DFT results

compound, symmetry, system, theory, remark, result
VTe2H, R3m, "atomically thin sheet, 2 layers thick", r²SCAN+D3(BJ), -, VBM depth below vacuum 5.08 eV
BaIrNiAs2, I-4m2, "neutral Ni vacancy, 25-atom cell", OFR2, -, electronic density of states near the Fermi level (within about 0.4 eV) 0.789 states/eV per atom
Ta4CS5, C2/m, "(100) surface, 7.3 Å film", r²SCAN, doubtful, electron work function 4.16 eV
Co7Pd2Ni5, P3m1, -, GGA-PBEsol, -, incompressibility 229 GPa
2H-niobium disulfide, -, "Cl replacing S (Cl_S), sublattice concentration 1/16", r²SCAN+D3(BJ), -, a 3.331 Å; lattice constant c 12.03 Å; ⟨d⟩ from the doped site to its 3 NNs 2.584 Å; relative change in mean atomic volume 0.613 %
Mg3Ir2RhIn3 (10-10) surface, P-62m, 13.2 Å slab, HSE, "doubtful: the k-mesh, or the interpolation on it, may be too coarse", electron work function 4.08 eV
ScPtAgZn (110) surface, F-43m, 11.3 Å slab, GGA-PBEsol, -, electron work function 4.22 eV
CaPb4S5, Immm, "(010) surface, 8.8 Å film", r²SCAN, -, γ_surf 0.33 J m-2
AlGeTe3, P-31m, "atomically thin sheet, 1 layer thick", vdW-DF-cx, doubtful: it includes the strain energy of another functional's geometry, formation energy per atom -0.15 eV/atom
Cd4Zn3S4Se3, R3m, "Br substituting for S (site 3 of 4), 1 in 12", r²SCAN, -, energy of substitution 1.25 eV
ordered Cs0.5K0.5S, P-62m, -, r²SCAN, -, electron effective mass 0.55 m_e
Y6Sb2As3Te, P-1, -, HSE, -, electronic density of states near the Fermi level (within about 0.4 eV) 0.172 states/eV per atom
Hf3Ni4Ge2Si2, C2/m, "In replacing Si (In_Si), sublattice concentration 1/6", BEEF-vdW, doubtful: it includes the strain energy of another functional's geometry, energy of substitution 2.27 eV
GaAl4P4As (010) surface, Cm, 3.9 Å slab, HSE, -, VBM depth below vacuum 6.38 eV
fluorite-type PtSn2, -, "Sb replacing Sn (Sb_Sn), sublattice concentration 1/16", GGA-PBEsol, -, electronic density of states near the Fermi level (within about 0.4 eV) 0.399 states/eV per atom
Pd7GaAs2, I4/mmm, -, r²SCAN, -, a 3.967 Å; lattice constant c 20.17 Å
CaIrO3, P6322, "Pt substituting for Ir, 1 in 6", GGA-PBEsol, -, electronic density of states near the Fermi level (within about 0.4 eV) 0.364 states/eV per atom
Pd2NiTe6, P-31m, "neutral Pd vacancy, 27-atom cell", rev-vdW-DF2, -, electronic density of states near the Fermi level (within about 0.4 eV) 0.525 states/eV per atom
MgMn2Cl6, C2/m, "neutral Cl vacancy (V_Cl) (next to 1 Mg and 2 Mn), 36-atom supercell", r²SCAN+rVV10, not the ground state, mean outward relaxation of the nearest neighbours around the defect 0.322 Å; maximum change in position of a host atom 0.338 Å
Sc6Hf3TiN8, Cm, -, MACE-MPA-0 (machine-learned potential), -, average volume per atom 12.8 Å³ per atom
RuRh3Co2, P3m1, "(11-20) surface, 6.6 Å film", GGA-PBEsol, -, total magnetic moment per atom 0.65 μ_B/atom
ordered Ta0.75Nb0.25W, Pmmm, -, vdW-DF-cx, -, electronic density of states near the Fermi level (within about 0.4 eV) 0.740 states/eV per atom
BiSb3Se6, P21/m, -, MACE-MPA-0 (machine-learned potential), -, incompressibility 17 GPa
MnFeB2, Amm2, "(010) surface, 8.7 Å film", LDA, -, electronic density of states near the Fermi level (within about 0.2 eV) 0.563 states/eV per atom; spin polarization near the Fermi level -23.15 %; maximum atom-resolved spin moment 3.463 μB
pyrochlore calcium pyroantimonate, -, "Ge replacing Sb (Ge_Sb), sublattice concentration 1/8", GGA-PBEsol, -, energy of substitution 0.09 eV
Pd2Te3, R-3, "(11-20) surface, 10.6 Å film", HSE, -, electron work function 5.12 eV
ordered Ag3In0.5Al0.5 (11-20) surface, R-3, 7.6 Å slab, GGA-PBEsol, -, electronic density of states near the Fermi level (within about 0.2 eV) 0.336 states/eV per atom
HfAgCuIn (110) surface, F-43m, 11.5 Å slab, optB88-vdW, doubtful, electronic density of states near the Fermi level (within about 0.2 eV) 0.514 states/eV per atom
9R-barium germanate, -, -, HSE, -, average volume per atom 13.0 Å³ per atom
W4Ni9, R-3m, -, PET-OMat-S (machine-learned potential), -, arithmetic mean of the Voigt and Reuss shear moduli 96.51 GPa; aggregate Young's modulus Y (VRH) 256.4 GPa; c11 393.4 GPa; c12 194.8 GPa; c13 155.2 GPa; c33 443.6 GPa
TbAl2 (terbium dialuminide), Fd-3m, -, GGA-PBEsol, doubtful, electronic density of states near the Fermi level (within about 0.4 eV) 2.398 states/eV per atom
HfZr4MoN6, P3m1, "O replacing N (O_N) (site 4 of 6), sublattice concentration 1/24", LDA, -, electronic density of states near the Fermi level (within about 0.4 eV) 0.423 states/eV per atom